Formula & Space group & System & Method & Remark & Net spin moment of the cell [μB] & Largest spin moment on one atom [μB] \\
\hline
HfSSe & P-3m1 & neutral S vacancy, 24-atom cell & r2SCAN+D3(BJ) & doubtful: the moment doesn't fit the electron count, so bands are partly filled on this k-mesh & 1.718 & 0.241 \\